First-principles data

[PBE] hexagonal iron monogermanide(10-10) slab, 5.7 Å thin film: surface energy = 1.48 J m-2
[vdW-DF-C09] MgZnO2(110) slab (space group P4/mmm, #123), 8.6 Å thin film: valence band maximum below the vacuum level = 4.59 eV
[PBEsol] FeNbO4 (space group Cmmm), (100) surface, 6.5 Å film (remark: not the ground state): average nearest-neighbor distance = 1.868 angstrom, vertical distance between the film's topmost and bottommost nuclei = 6.075 angstrom, shortest interatomic contact = 1.794 angstrom
[PBE] BeTiCTe (space group R3m, #160): mean density of states in a window of roughly ±0.2 eV centred on EF = 0.643 states/eV per atom, mean carrier speed at the Fermi energy = 3.399 10⁵ m/s
[PBE0+D3(BJ)] Sc2F3Br3 (space group R3, #146), 2D slab, 1 monolayer: calculated smallest direct gap = 5.422 eV
[MACE-MPA-0 (machine-learned potential)] Mo3TlSe3(0001) slab (space group P6_3/m, #176), 8.9 Å thin film: surface energy = 0.71 J m-2
[PBE] Cd5S3Te2 (space group I-4m2, #119): me* = 0.07 m_0
[PBEsol] PtPd(100) slab (space group C2/m, #12), 13.7 Å thin film (remark: doubtful: it includes the strain energy of another functional's geometry): surface energy = 1.88 J m-2
[PBEsol] In5GaAs2PSb3 (space group Pm): ΔE_mix vs. Pm In5GaAs3Sb3 and Pm In5GaP3Sb3 = -1.316 meV/atom
[SevenNet-0 (machine-learned potential)] MgZn3Si4O12 (space group C2): mean atomic volume = 14.4 A^3/atom
[r²SCAN] ditantalum pentoxide (space group Pmmn, #59), Cl dopant on an O site (Cl_O) (site 3 of 3), Cl doping level: 10% (remark: doubtful: the moment doesn't fit the electron count, so bands are partly filled on this k-mesh): cell spin magnetic moment = 0.621 μB, largest atomic spin magnetic moment = 0.241 μB
[LDA] Janus SnSSe (space group P3m1, #156), 2D slab, thickness of 5 layers: energy of cleavage = 0.20 J m-2
[PBE] Zn3SSe2(10-10) slab (space group P6_3mc, #186), 3.4 Å thin film: average nearest-neighbor distance = 2.339 angstrom, vertical distance between the film's topmost and bottommost nuclei = 2.035 angstrom, shortest interatomic contact = 2.268 angstrom
[LDA] TiSeTe (space group P3m1, #156), 2D slab, thickness of 2 layers: mean density of states in a window of roughly ±0.2 eV centred on EF = 0.439 states/eV per atom
[PBEsol] InGaTe2 (space group R-3m, #166), neutral Ga vacancy defect (v_Ga), supercell size: 28 atoms, reference: pure elements: ΔEf = 0.20 eV
[PBE] Ga2AlAs2Sb (space group I-4m2, #119): arithmetic mean of the Voigt and Reuss shear moduli = 35.37 GPa, VRH Young's modulus = 88.13 GPa, single-crystal elastic constant C11 = 112.6 GPa, single-crystal elastic constant C12 = 20.93 GPa, single-crystal elastic constant C13 = 40.95 GPa